DFT results

1. P42/nmc ZrO2(001) on I222 Ag2BaSnS4(001): r2SCAN+rVV10 work of separation per unit area 0.504 J/m², shortest film–substrate distance 2.45 Å, interfacial dipole 0.422 eV
2. C2/m As2Te3(100) on P63/mmc BaAgSb(0001): r2SCAN+rVV10 with HSE06 band edges valence band step from BaAgSb to As2Te3 -1.07 eV, conduction band step from BaAgSb to As2Te3 -0.759 eV
3. MgTe2(110)/As2Te3(001): r2SCAN+rVV10 with HSE06 band edges valence band step from As2Te3 to MgTe2 -0.225 eV, conduction band step from As2Te3 to MgTe2 0.853 eV
4. Sc2O2S(0001)/Rb2Se(111): r2SCAN+rVV10 with HSE06 band edges valence band step from Rb2Se to Sc2O2S -0.743 eV, conduction band step from Rb2Se to Sc2O2S -0.131 eV
5. junction between MgSSe (Se content 6.25%) and Hg0.4375Zn0.5625S0.4375Se0.4375Te0.125, coherently strained to (110)-oriented InP: HSE06+SOC conduction band step from MgS0.9375Se0.0625 to Hg0.4375Zn0.5625S0.4375Se0.4375Te0.125 -1.47 eV, valence band step from Hg0.4375Zn0.5625S0.4375Se0.4375Te0.125 to MgS0.9375Se0.0625 -1.36 eV, computed bandgap of MgS0.9375Se0.0625 3.78 eV, computed bandgap of Hg0.4375Zn0.5625S0.4375Se0.4375Te0.125 0.949 eV
6. Sn(101)/Lu(10-10): r2SCAN+rVV10 work of separation per unit area 2.59 J/m², shortest film–substrate distance 2.99 Å, contact potential difference 0.439 eV
7. spinel ZnIn2O4 (space group Fd-3m): the Wannier-Mott model (on r2SCAN's masses and permittivity) (remark: by the Wannier-Mott model) computed exciton binding energy included in the optical gap 0.15 eV
8. Nb2B3(010)/TaB2(10-11): r2SCAN+rVV10 work of separation per unit area 3.79 J/m², shortest film–substrate distance 2.22 Å, contact potential difference -0.406 eV
9. ThIr5(10-10)/PtSe2(0001): r2SCAN+rVV10 work of separation per unit area 2.10 J/m², shortest film–substrate distance 2.45 Å, contact potential difference -1.18 eV
10. Fd-3m Si(100) on P43212 ZnP2(001): r2SCAN+rVV10 with HSE06 band edges valence band step from ZnP2 to Si 0.947 eV, conduction band step from ZnP2 to Si -0.0618 eV
11. SrF2(111)/SrAl4O7(110), coincidence cell 2: r2SCAN+rVV10 with HSE06 band edges valence band step from SrAl4O7 to SrF2 -2.88 eV, conduction band step from SrAl4O7 to SrF2 0.601 eV
12. InN(10-10)/AlN(10-10): r2SCAN+rVV10 with HSE06 band edges valence band step from AlN to InN 1.24 eV, conduction band step from AlN to InN -3.72 eV [lab value: the interface of AlN with InN: valence band offset 1.71 eV (in size, along [0001]); the interface of InN with AlN: conduction band offset 4 eV (in size, (0001) face, InN on AlN(0001), photoemission)]
13. Pmmn Ag3Sn(100) on Pnma LaInO3(110): r2SCAN+rVV10 with HSE06 band edges (remark: this method failed a lab check: a barrier's change between two metals on one substrate) Schottky barrier Φn 1.72 eV, Schottky barrier Φp 2.63 eV
14. Pnma Sb2Se3(100) on Pmc21 AlInN2(100) [wurtzite (11-20)]: r2SCAN+rVV10 with HSE06 band edges valence band step from AlInN2 to Sb2Se3 1.48 eV, conduction band step from AlInN2 to Sb2Se3 0.309 eV
15. CaS(100)/SrF2(110): r2SCAN+rVV10 work of separation per unit area 0.895 J/m², shortest film–substrate distance 2.48 Å, interfacial dipole 1.97 eV
16. Al(100)/Y3GaO6(110): r2SCAN+rVV10 (remark: this method failed a lab check: work of separation) work of separation per unit area 1.08 J/m²
17. CdO(100)/Li2PdO2(001): r2SCAN+rVV10 work of separation per unit area 1.04 J/m², shortest film–substrate distance 1.93 Å, interfacial dipole 0.427 eV
18. ZnS0.25Se0.625Te0.125/ZnSe on GaAs(001): HSE06+SOC conduction band step from ZnS0.25Se0.625Te0.125 to ZnSe -0.00234 eV, valence band step from ZnSe to ZnS0.25Se0.625Te0.125 0.160 eV, computed bandgap of ZnS0.25Se0.625Te0.125 2.16 eV, computed bandgap of ZnSe 2.32 eV
19. Cu3VS4(100)/t-ZrO2(001): r2SCAN+rVV10 with HSE06 band edges valence band step from ZrO2 to Cu3VS4 3.09 eV, conduction band step from ZrO2 to Cu3VS4 -0.599 eV
20. Mo(111)/MoSe2(0001) stack: r2SCAN+rVV10 with HSE06 band edges (remark: this method failed a lab check: a barrier's change between two metals on one substrate) Schottky barrier Φn 0.562 eV, Schottky barrier Φp 0.839 eV
21. ZrIr3(100)/Ru(10-10), coincidence cell 3: r2SCAN+rVV10 work of separation per unit area 5.87 J/m², shortest film–substrate distance 2.55 Å, contact potential difference 0.289 eV
22. PrOCl(001)/Pr2O2Te(101): r2SCAN+rVV10 work of separation per unit area 0.357 J/m², shortest film–substrate distance 3.00 Å, interfacial dipole -0.0221 eV
23. Ba2ZnN2(001)/Si(100): r2SCAN+rVV10 with HSE06 band edges valence band step from Si to Ba2ZnN2 0.312 eV, conduction band step from Si to Ba2ZnN2 0.380 eV
24. Rb2O(110)/CuGaSe2(110): r2SCAN+rVV10 work of separation per unit area 1.23 J/m², shortest film–substrate distance 1.78 Å, interfacial dipole -3.17 eV